the rutile polymorph of TiO$_{2}$ ((111) film strained 50% of the way to the lattice of RhO2, space group Imma, the ideal rutile cell's axes a ≤ b) was studied in PBEsol (remark: the same calculation in r2SCAN+rVV10 missed its lab check; r2SCAN+rVV10 missed a lab check of how strain shifts anatase's soft mode; undoped rutile TiO2 comes out much too soft), where its soft-mode frequency (E ∥ a) equals 86 cm^-1, its ω$_{soft}$ (E ∥ b) equals 86 cm^-1, its soft phonon frequency for polarization along c equals 64 cm^-1, its a-axis soft-mode contribution normalized to the a-axis ionic dielectric constant equals 0.27, its relative weight of the soft mode in the phonon part of the permittivity (E ∥ b) equals 0.27 and its fraction of the c-axis ionic permittivity due to the soft mode equals 0.60.
rutile-phase TiO$_{2}$ containing 1 Al in place of Ti and 1 Cl in place of O per 8 formula units (energetically most favorable arrangement found, stress-free monoclinic cell (Cm), referred to ideal rutile axes with a ≤ b) was studied in PBEsol (remark: the same calculation in r2SCAN+rVV10 missed its lab check; the cell is polar, so this may be a frozen ferroelectric's response; undoped rutile TiO2 comes out much too soft), where its soft-mode frequency (E ∥ a) equals 62 cm^-1, its ω$_{soft}$ (E ∥ b) equals 62 cm^-1, its soft phonon frequency for polarization along c equals 123 cm^-1, its a-axis soft-mode contribution normalized to the a-axis ionic dielectric constant equals 0.31, its relative weight of the soft mode in the phonon part of the permittivity (E ∥ b) equals 0.31 and its fraction of the c-axis ionic permittivity due to the soft mode equals 0.26.
a SrTiO$_{3}$/LaAlO$_{3}$ superlattice (perovskite structure, (111) orientation) (3/1 cation-plane stacking, zero stress, P1 symmetry, pseudocubic a ≤ b ≤ c) was studied in r²SCAN+rVV10 (remark: this method missed its lab check; the cell is polar, so this may be a frozen ferroelectric's response; omits the quantum motion that keeps real SrTiO3 non-polar), where its soft-mode frequency (E ∥ a) equals 144 cm^-1, its ω$_{soft}$ (E ∥ b) equals 156 cm^-1, its soft phonon frequency for polarization along c equals 167 cm^-1, its a-axis soft-mode contribution normalized to the a-axis ionic dielectric constant equals 0.16, its relative weight of the soft mode in the phonon part of the permittivity (E ∥ b) equals 0.11 and its fraction of the c-axis ionic permittivity due to the soft mode equals 0.24.
a perovskite (SrHfO$_{3}$)_8 cell with 2 H inserted interstitially and 1 of the Sr sites left empty (configuration: lowest-energy found, stress: none, space group: Pm, axes: pseudocubic (a ≤ b ≤ c)) was studied in r²SCAN+rVV10 (remark: this method missed its lab check), where its soft-mode frequency (E ∥ a) equals 85 cm^-1, its ω$_{soft}$ (E ∥ b) equals 182 cm^-1, its soft phonon frequency for polarization along c equals 221 cm^-1, its a-axis soft-mode contribution normalized to the a-axis ionic dielectric constant equals 0.12, its relative weight of the soft mode in the phonon part of the permittivity (E ∥ b) equals 0.16 and its fraction of the c-axis ionic permittivity due to the soft mode equals 0.15.
the anatase polymorph of TiO$_{2}$ with substitution of 1 Ti by Pb and 2 O by F in every 8 formula units (most stable of the configurations tested, unstressed P$\bar{4}$2m structure, axes as in ideal anatase with a ≤ b) was studied in LDA (remark: the same calculation in r2SCAN+rVV10 missed its lab check), where its soft-mode frequency (E ∥ a) equals 190 cm^-1, its ω$_{soft}$ (E ∥ b) equals 190 cm^-1, its soft phonon frequency for polarization along c equals 107 cm^-1, its a-axis soft-mode contribution normalized to the a-axis ionic dielectric constant equals 0.12, its relative weight of the soft mode in the phonon part of the permittivity (E ∥ b) equals 0.12 and its fraction of the c-axis ionic permittivity due to the soft mode equals 0.11.
Within LDA, rutile TiO2 with 2 Y for Ti and 1 O vacancy in 8 formula units (lowest arrangement found, (110) film clamped to the lattice of RuO2, space group Cm, the ideal rutile cell's axes a ≤ b) (remark: the same calculation in r2SCAN+rVV10 missed its lab check; the rutile cell is partly reconstructed; for one orientation of the dopants; the cell is polar, so this may be a frozen ferroelectric's response; r2SCAN+rVV10 missed a lab check of how strain shifts anatase's soft mode; undoped rutile TiO2 comes out much too soft) is found to have a soft-mode frequency (E ∥ a) of 149 cm^-1, an ω$_{soft}$ (E ∥ b) of 136 cm^-1, a soft phonon frequency for polarization along c of 63 cm^-1, an a-axis soft-mode contribution normalized to the a-axis ionic dielectric constant of 0.15, a relative weight of the soft mode in the phonon part of the permittivity (E ∥ b) of 0.13 and a fraction of the c-axis ionic permittivity due to the soft mode of 0.37.
Within r²SCAN+rVV10, anatase TiO$_{2}$ co-doped with 2 In and 2 Ta on Ti sites per 8 formula units (most stable of the configurations tested, unstressed P$\bar{1}$ structure, axes as in ideal anatase with a ≤ b) (remark: this method missed its lab check) is found to have a soft-mode frequency (E ∥ a) of 131 cm^-1, an ω$_{soft}$ (E ∥ b) of 48 cm^-1, a soft phonon frequency for polarization along c of 271 cm^-1, an a-axis soft-mode contribution normalized to the a-axis ionic dielectric constant of 0.36, a relative weight of the soft mode in the phonon part of the permittivity (E ∥ b) of 0.24 and a fraction of the c-axis ionic permittivity due to the soft mode of 0.11.
Within r²SCAN+rVV10, perovskite-phase CaTiO$_{3}$ with Ca and O vacancies (1 and 1, respectively, per 8 formula units) (lowest-energy configuration found, zero stress, space group P1, pseudocubic axes with a ≤ b ≤ c) (remark: this method missed its lab check; functionals give different space groups; the cell is polar, so this may be a frozen ferroelectric's response) is found to have a soft-mode frequency (E ∥ a) of 97 cm^-1, an ω$_{soft}$ (E ∥ b) of 237 cm^-1, a soft phonon frequency for polarization along c of 94 cm^-1, an a-axis soft-mode contribution normalized to the a-axis ionic dielectric constant of 0.11, a relative weight of the soft mode in the phonon part of the permittivity (E ∥ b) of 0.13 and a fraction of the c-axis ionic permittivity due to the soft mode of 0.60.
CaTiO$_{3}$ (perovskite, 8 f.u. cell, 6 La in place of Ca, 6 Al in place of Ti) (one quasi-random cell, stress-free, space group Amm2, pseudocubic axes a ≤ b ≤ c) was studied in PBEsol (remark: the same calculation in r2SCAN+rVV10 missed its lab check), where its soft-mode frequency (E ∥ a) equals 159 cm^-1, its ω$_{soft}$ (E ∥ b) equals 152 cm^-1, its soft phonon frequency for polarization along c equals 152 cm^-1, its a-axis soft-mode contribution normalized to the a-axis ionic dielectric constant equals 0.53, its relative weight of the soft mode in the phonon part of the permittivity (E ∥ b) equals 0.29 and its fraction of the c-axis ionic permittivity due to the soft mode equals 0.29.
a SrTiO$_{3}$/CaZrO$_{3}$ superlattice (perovskite structure, (001) orientation) (1 and 1 cation planes in turn, stress-free, space group Pc, pseudocubic axes a ≤ b) was studied in LDA (remark: the same calculation in r2SCAN+rVV10 missed its lab check; the cell is polar, so this may be a frozen ferroelectric's response; omits the quantum motion that keeps real SrTiO3 non-polar), where its soft-mode frequency (E ∥ a) equals 55 cm^-1, its ω$_{soft}$ (E ∥ b) equals 55 cm^-1, its soft phonon frequency for polarization along c equals 55 cm^-1, its a-axis soft-mode contribution normalized to the a-axis ionic dielectric constant equals 0.20, its relative weight of the soft mode in the phonon part of the permittivity (E ∥ b) equals 0.20 and its fraction of the c-axis ionic permittivity due to the soft mode equals 0.55.
Within LDA, rutile TiO2 ((100) film at -3% biaxial strain, space group Pnnm, the ideal rutile cell's axes) (remark: the same calculation in r2SCAN+rVV10 missed its lab check; r2SCAN+rVV10 missed a lab check of how strain shifts anatase's soft mode; undoped rutile TiO2 comes out much too soft) is found to have a soft-mode frequency (E ∥ a) of 139 cm^-1, an ω$_{soft}$ (E ∥ b) of 173 cm^-1, a soft phonon frequency for polarization along c of 188 cm^-1, an a-axis soft-mode contribution normalized to the a-axis ionic dielectric constant of 0.96, a relative weight of the soft mode in the phonon part of the permittivity (E ∥ b) of 0.94 and a fraction of the c-axis ionic permittivity due to the soft mode of 1.
perovskite-type LaErO$_{3}$ (Pnma, stress-free, axes a$_{pc}$ ≤ b$_{pc}$ ≤ c$_{pc}$) was studied in r²SCAN+rVV10 (remark: this method missed its lab check), where its soft-mode frequency (E ∥ a) equals 126 cm^-1, its ω$_{soft}$ (E ∥ b) equals 126 cm^-1, its soft phonon frequency for polarization along c equals 77 cm^-1, its a-axis soft-mode contribution normalized to the a-axis ionic dielectric constant equals 0.22, its relative weight of the soft mode in the phonon part of the permittivity (E ∥ b) equals 0.22 and its fraction of the c-axis ionic permittivity due to the soft mode equals 0.60.
perovskite-type SrTiO$_{3}$ ((110) film at +2% biaxial strain, space group Cc, pseudocubic axes a ≤ b) was studied in LDA (remark: the same calculation in r2SCAN+rVV10 missed its lab check; the cell is polar, so this may be a frozen ferroelectric's response; its symmetry isn't settled; r2SCAN+rVV10 missed a lab check of how strain shifts anatase's soft mode; omits the quantum motion that keeps real SrTiO3 non-polar), where its soft-mode frequency (E ∥ a) equals 87 cm^-1, its ω$_{soft}$ (E ∥ b) equals 87 cm^-1, its soft phonon frequency for polarization along c equals 87 cm^-1, its a-axis soft-mode contribution normalized to the a-axis ionic dielectric constant equals 0.42, its relative weight of the soft mode in the phonon part of the permittivity (E ∥ b) equals 0.42 and its fraction of the c-axis ionic permittivity due to the soft mode equals 0.32.
Within r²SCAN+rVV10, rutile-phase TiO$_{2}$ containing 2 Ta in place of Ti and 2 N in place of O per 8 formula units (energetically most favorable arrangement found, stress-free (P1), referred to the ideal rutile cell with a ≤ b) (remark: this method missed its lab check; the cell is polar, so this may be a frozen ferroelectric's response; undoped rutile TiO2 comes out much too soft) is found to have a soft-mode frequency (E ∥ a) of 45 cm^-1, an ω$_{soft}$ (E ∥ b) of 52 cm^-1, a soft phonon frequency for polarization along c of 183 cm^-1, an a-axis soft-mode contribution normalized to the a-axis ionic dielectric constant of 0.12, a relative weight of the soft mode in the phonon part of the permittivity (E ∥ b) of 0.10 and a fraction of the c-axis ionic permittivity due to the soft mode of 0.53.
Within LDA, rutile-structured TiO$_{2}$ with 4 indium substituted for titanium and 2 missing oxygen atoms per 8 formula units (lowest arrangement found, stress-free, space group Imma, the ideal rutile cell's axes a ≤ b) (remark: the same calculation in r2SCAN+rVV10 missed its lab check; the rutile cell is probably only metastable; undoped rutile TiO2 comes out much too soft) is found to have a soft-mode frequency (E ∥ a) of 146 cm^-1, an ω$_{soft}$ (E ∥ b) of 146 cm^-1, a soft phonon frequency for polarization along c of 88 cm^-1, an a-axis soft-mode contribution normalized to the a-axis ionic dielectric constant of 0.18, a relative weight of the soft mode in the phonon part of the permittivity (E ∥ b) of 0.18 and a fraction of the c-axis ionic permittivity due to the soft mode of 0.20.
perovskite BaTiO3 with 2 Y for Ti and 1 O vacancy in 8 formula units (lowest arrangement found, stress-free, space group P1, pseudocubic axes a ≤ b ≤ c) was studied in LDA (remark: the same calculation in r2SCAN+rVV10 missed its lab check), where its soft-mode frequency (E ∥ a) equals 158 cm^-1, its ω$_{soft}$ (E ∥ b) equals 272 cm^-1, its soft phonon frequency for polarization along c equals 186 cm^-1, its a-axis soft-mode contribution normalized to the a-axis ionic dielectric constant equals 0.07, its relative weight of the soft mode in the phonon part of the permittivity (E ∥ b) equals 0.09 and its fraction of the c-axis ionic permittivity due to the soft mode equals 0.10.
perovskite SrTiO3 with 1 Al for Ti and 1 Ta for Ti in 8 formula units (lowest arrangement found, stress-free, space group Pm, pseudocubic axes a ≤ b ≤ c) was studied in r²SCAN+rVV10 (remark: this method missed its lab check; the cell is polar, so this may be a frozen ferroelectric's response; omits the quantum motion that keeps real SrTiO3 non-polar), where its soft-mode frequency (E ∥ a) equals 104 cm^-1, its ω$_{soft}$ (E ∥ b) equals 103 cm^-1, its soft phonon frequency for polarization along c equals 76 cm^-1, its a-axis soft-mode contribution normalized to the a-axis ionic dielectric constant equals 0.15, its relative weight of the soft mode in the phonon part of the permittivity (E ∥ b) equals 0.19 and its fraction of the c-axis ionic permittivity due to the soft mode equals 0.93.
Within PBEsol, perovskite SrZrO3 ((110) film at -2% biaxial strain, space group Pnma, pseudocubic axes a ≤ b) (remark: the same calculation in r2SCAN+rVV10 missed its lab check; r2SCAN+rVV10 missed a lab check of how strain shifts anatase's soft mode) is found to have a soft-mode frequency (E ∥ a) of 154 cm^-1, an ω$_{soft}$ (E ∥ b) of 154 cm^-1, a soft phonon frequency for polarization along c of 142 cm^-1, an a-axis soft-mode contribution normalized to the a-axis ionic dielectric constant of 0.13, a relative weight of the soft mode in the phonon part of the permittivity (E ∥ b) of 0.13 and a fraction of the c-axis ionic permittivity due to the soft mode of 0.27.
Within LDA, anatase TiO2 with 1 Ta for Ti and 1 N for O in 16 formula units (lowest arrangement found, stress-free, space group Pm, the ideal anatase cell's axes a ≤ b) (remark: the same calculation in r2SCAN+rVV10 missed its lab check) is found to have a soft-mode frequency (E ∥ a) of 242 cm^-1, an ω$_{soft}$ (E ∥ b) of 237 cm^-1, a soft phonon frequency for polarization along c of 339 cm^-1, an a-axis soft-mode contribution normalized to the a-axis ionic dielectric constant of 0.63, a relative weight of the soft mode in the phonon part of the permittivity (E ∥ b) of 0.60 and a fraction of the c-axis ionic permittivity due to the soft mode of 0.52.
Ca$_{3}$Sn$_{2}$O$_{7}$ in the Ruddlesden-Popper structure (Cmc2_1 (No. 36), relaxed to zero stress, a ≤ b along the ideal RP parent axes) was studied in LDA (remark: the same calculation in r2SCAN+rVV10 missed its lab check), where its soft-mode frequency (E ∥ a) equals 179 cm^-1, its ω$_{soft}$ (E ∥ b) equals 179 cm^-1, its soft phonon frequency for polarization along c equals 95 cm^-1, its a-axis soft-mode contribution normalized to the a-axis ionic dielectric constant equals 0.17, its relative weight of the soft mode in the phonon part of the permittivity (E ∥ b) equals 0.17 and its fraction of the c-axis ionic permittivity due to the soft mode equals 0.13.
anatase TiO2 with 1 Lu for Ti and 1 Ta for Ti in 8 formula units (lowest arrangement found, stress-free, space group P2, the ideal anatase cell's axes a ≤ b) was studied in PBEsol (remark: the same calculation in r2SCAN+rVV10 missed its lab check; functionals disagree on whether it's polar; the cell is polar, so this may be a frozen ferroelectric's response), where its soft-mode frequency (E ∥ a) equals 222 cm^-1, its ω$_{soft}$ (E ∥ b) equals 222 cm^-1, its soft phonon frequency for polarization along c equals 98 cm^-1, its a-axis soft-mode contribution normalized to the a-axis ionic dielectric constant equals 0.24, its relative weight of the soft mode in the phonon part of the permittivity (E ∥ b) equals 0.24 and its fraction of the c-axis ionic permittivity due to the soft mode equals 0.14.
Within PBEsol, a TiO$_{2}$/ZrO$_{2}$ superlattice (anatase structure, (001) orientation) (1 and 1 cation planes in turn, stress-free, space group C2, the ideal anatase cell's axes a ≤ b) (remark: the same calculation in r2SCAN+rVV10 missed its lab check; the cell is polar, so this may be a frozen ferroelectric's response) is found to have a soft-mode frequency (E ∥ a) of 112 cm^-1, an ω$_{soft}$ (E ∥ b) of 112 cm^-1, a soft phonon frequency for polarization along c of 112 cm^-1, an a-axis soft-mode contribution normalized to the a-axis ionic dielectric constant of 0.46, a relative weight of the soft mode in the phonon part of the permittivity (E ∥ b) of 0.46 and a fraction of the c-axis ionic permittivity due to the soft mode of 0.42.
Sr$_{3}$Ti$_{2}$O$_{7}$ in the Ruddlesden-Popper structure (epitaxial (001) film at 0% misfit strain, I4/mmm symmetry, axes referred to the undistorted Ruddlesden-Popper cell, a ≤ b) was studied in PBEsol (remark: the same calculation in r2SCAN+rVV10 missed its lab check; r2SCAN+rVV10 missed a lab check of how strain shifts anatase's soft mode), where its soft-mode frequency (E ∥ a) equals 87 cm^-1, its ω$_{soft}$ (E ∥ b) equals 87 cm^-1, its soft phonon frequency for polarization along c equals 190 cm^-1, its a-axis soft-mode contribution normalized to the a-axis ionic dielectric constant equals 0.30, its relative weight of the soft mode in the phonon part of the permittivity (E ∥ b) equals 0.30 and its fraction of the c-axis ionic permittivity due to the soft mode equals 0.34.
rutile-phase TiO$_{2}$ containing 1 Zn in place of Ti and 2 F in place of O per 8 formula units (lowest-energy configuration found, zero stress, space group C2/m, axes of the ideal rutile cell with a ≤ b) was studied in PBEsol (remark: the same calculation in r2SCAN+rVV10 missed its lab check; undoped rutile TiO2 comes out much too soft), where its soft-mode frequency (E ∥ a) equals 53 cm^-1, its ω$_{soft}$ (E ∥ b) equals 53 cm^-1, its soft phonon frequency for polarization along c equals 112 cm^-1, its a-axis soft-mode contribution normalized to the a-axis ionic dielectric constant equals 0.67, its relative weight of the soft mode in the phonon part of the permittivity (E ∥ b) equals 0.67 and its fraction of the c-axis ionic permittivity due to the soft mode equals 0.11.